First-principles data

HSE03 gives RuScCaSrO₆ (R3) (remark: doubtful: it includes the strain energy of another functional's geometry) an energy of mixing from Sr2ScRuO6 and Ca2ScRuO6 in the R-3 structure of 7.862 meV/atom.